DFT results

Task: estimate the r2SCAN meta-GGA result for FeGeMn2 (space group #216).
Answer: formation energy per atom -0.05 eV atom⁻¹

Q: What does r2SCAN meta-GGA give for Al2MnRh (space group #123)?
A: The formation energy per atom is -0.71 eV atom⁻¹.